Simulation summary

calcium titanium tin oxide Ca2TiSnO6 (#87) | SevenNet-0 (machine-learned potential) | volume: 12.2 Å³ per atom
Ti2P4Se (#187) | r2SCAN | DOS within ~0.2 eV of EF: 0.543 states/eV per atom
W4S5Se3 (#156), (0001) biaxial strain, ε = -2% | PBE+D3(BJ) | direction-averaged hole mass mh (harmonic mean): 1.048 mₑ | E_strain: 13.49 meV atom⁻¹ | average in-plane stress (tensile positive): -5.959 GPa
C, sheet, -3% uniaxial strain along a shortest lattice vector | PBE | min. optical phonon freq. at Γ (imag. as negative): 866.8 cm^-1
cadmium zinc gallium oxide CdZnGa4O8 (#216) | SevenNet-0 (machine-learned potential) | bulk modulus B0: 164 GPa
InSn intermetallic (#194) | r2SCAN (remark: doubtful) | DOS within ~0.2 eV of EF: 0.542 states/eV per atom | average Fermi velocity: 11.04 10⁵ m/s
magnesium zinc oxide MgZnO2 (#156) | PBEsol | lattice parameter along the a axis: 3.268 Å | c: 5.127 Å | D_calc: 4.260 g cm⁻³ | average distance from each atom to its closest neighbor: 1.973 Å
Sc5AlN6 (P2/m), -3% uniaxial strain along [001], other dimensions held | PBEsol | average distance from each atom to its closest neighbor: 2.163 Å | minimum first-shell coordination distance d_min of N: 2.116 Å | longest N–X distance (X = first-shell neighbor): 2.233 Å
sodium ferrite (#12), (001) biaxial strain, ε = +2% | PBEsol | largest on-site spin moment: 3.656 μ_B | E_strain: 6.995 meV atom⁻¹ | average in-plane stress (tensile positive): 5.442 GPa; vs observed: unstrained NaFeO2 (β, Pna21): ordered moment 4.2 μB (for Fe, 290 K)
ZnHgSeTe (#160), (10-10) biaxial strain, ε = -3% | PBE | volume: 29.4 Å³ per atom
rutile (titanium dioxide), external pressure of 12 GPa | PBEsol | computed band gap: 1.91 eV; vs observed: TiO2 (rutile, P42/mnm) at ambient pressure: band gap 3.0 eV (direct)
In2CdO4 (I4/mmm), at 4 GPa | PBEsol | lattice parameter along the a axis: 4.019 Å | c: 10.88 Å | D_calc: 7.672 g cm⁻³ | average distance from each atom to its closest neighbor: 2.148 Å | In-site bond length averaged over the 4 nearest neighbours: 2.251 Å; vs observed: In2CdO4 (spinel, Fd-3m) at ambient pressure: density 6.92 g/cm³ (powder)
calcium zirconium tin silicide CaZrSn2Si2 (#44) | TPSS (remark: doubtful: it includes the strain energy of another functional's geometry) | formation energy per atom: -0.18 eV/atom
W2Se3Te, freestanding sheet | PBEsol | direction-averaged hole mass mh (harmonic mean): 0.440 mₑ
Fe4STe3 (#25), biaxially strained by +2% in the (100) plane, cell otherwise fixed | BLYP (remark: doubtful: it relaxed to a cell whose proportions differ from the given one's by over 8%) | magnetic moment per atom: 1.42 μB/atom
C54 titanium disilicide, biaxially strained by +2% in the (001) plane, cell otherwise fixed | MACE-MPA-0 (machine-learned potential) | E_strain: 10.15 meV atom⁻¹ | average in-plane stress (tensile positive): 5.732 GPa